Simulation summary

With OFR2, we obtain for trigonal Mo5 S6 (P-31c, no. 163) a volume of 15.3 Å³ per atom.

Calculations on hexagonal Ba1 Co2 O6 Sr1 (P-6m2, no. 187) with AM05 yield a net magnetization of 0.20 μB per atom.

Calculations on orthorhombic Ag1 In5 (Cmmm, no. 65) (+1.6% biaxial strain in the (100) plane, other dimensions held) with r2SCAN meta-GGA yield a DOS within ~0.2 eV of EF of 0.423 states/eV per atom, a strain energy per atom of 3.878 meV atom⁻¹ and an average of the two in-plane principal stresses (tension taken as positive) of 1.504 GPa.

Calculations on rhombohedral triiron carbide (R-3c, no. 167) (spins up-up-down) with r2SCAN meta-GGA yield a DOS within ~0.2 eV of EF of 0.657 states/eV per atom, a near-EF spin polarization of 33.94 % and a max. atomic spin moment ms of 2.567 μ_B.